Simulation summary

## MgO (100) surface, no adsorbates, ligand transfer O* + SiF4 → O-SiF3* + F*, which hands F to a top Mg atom (originally bonded to 5 O), 1.41 nm² cell
r2SCAN+rVV10 results
remark: the saddle covers only a later part of the step; the saddle may be that of another motion
r(F-Mg) at the TS, bond formed: 2.03 Å
r(Si-O) at the TS, bond formed: 1.59 Å
silicon-fluorine distance in the transition-state geometry, for the bond that breaks: 3.96 Å
lower-bound estimate of the imaginary harmonic frequency at the transition state: 27 cm^-1